Simulation summary

DD-r²SCANH with spin-orbit coupling run on PbIF (space group Pnma) finished: lowest direct band-to-band transition energy minus band gap in DD-r2SCANH = 0.19 eV
DD-r²SCANH with spin-orbit coupling run on Cs2 S3 Sn1 (space group C2/m, no. 12) finished: lowest direct band-to-band transition energy minus band gap in DD-r2SCANH = 0.00 eV
DD-r²SCANH with spin-orbit coupling run on corundum-type Mg4Nb2O9 finished: lowest direct band-to-band transition energy minus band gap in DD-r2SCANH = 0.00 eV
DD-r²SCANH run on β-lithium phosphate finished: lowest direct band-to-band transition energy minus band gap in DD-r2SCANH = 0.13 eV
DD-r²SCANH run on NaNO3 (sodium nitrate) (space group Ccc2, no. 37) finished: lowest direct band-to-band transition energy minus band gap in DD-r2SCANH = 0.00 eV
DD-r²SCANH with spin-orbit coupling run on Al1 Li3 S4 Zn1 (space group P2_1, no. 4) finished: lowest direct band-to-band transition energy minus band gap in DD-r2SCANH = 0.00 eV
DD-r²SCANH run on Ca3Al6(BO3)8 (space group R3) finished: lowest direct band-to-band transition energy minus band gap in DD-r2SCANH = 0.07 eV
DD-r²SCANH with spin-orbit coupling run on MoO3 (molybdenum trioxide) (space group P4/nmm, no. 129) finished: lowest direct band-to-band transition energy minus band gap in DD-r2SCANH = 0.00 eV
DD-r²SCANH with spin-orbit coupling run on Ag1 Ba1 Cl1 Te1 (space group P4/nmm, no. 129) finished: lowest direct band-to-band transition energy minus band gap in DD-r2SCANH = 0.00 eV
DD-r²SCANH with spin-orbit coupling run on RbClO4 (rubidium perchlorate) (space group P-3m1, no. 164) finished: lowest direct band-to-band transition energy minus band gap in DD-r2SCANH = 0.04 eV
DD-r²SCANH with spin-orbit coupling run on Al1 Cu1 N3 P1 (space group C222_1, no. 20) finished: lowest direct band-to-band transition energy minus band gap in DD-r2SCANH = 0.24 eV
DD-r²SCANH with spin-orbit coupling run on SrS2 (strontium disulfide) (space group I4/mcm, no. 140) finished: lowest direct band-to-band transition energy minus band gap in DD-r2SCANH = 0.71 eV
DD-r²SCANH with spin-orbit coupling run on Cu3 Sc1 Se3 (space group R-3, no. 148) finished: lowest direct band-to-band transition energy minus band gap in DD-r2SCANH = 0.11 eV
DD-r²SCANH with spin-orbit coupling run on Li1 O2 Sb1 (space group C2/c, no. 15) finished: lowest direct band-to-band transition energy minus band gap in DD-r2SCANH = 0.31 eV
DD-r²SCANH run on B1 Li1 O4 Si1 (space group I-4, no. 82) finished: lowest direct band-to-band transition energy minus band gap in DD-r2SCANH = 0.51 eV
DD-r²SCANH run on Al1 C1 Li1 (space group Pnma, no. 62) finished: lowest direct band-to-band transition energy minus band gap in DD-r2SCANH = 0.00 eV